DFT results

Within BLYP, the neutral Li vacancy in NaLi2LaBi2 (space group C2/m, No. 12) (24-atom cell, from the pure elements) (remark: doubtful: it includes the strain energy of another functional's geometry) is found to have an energy of formation of 1.1 eV.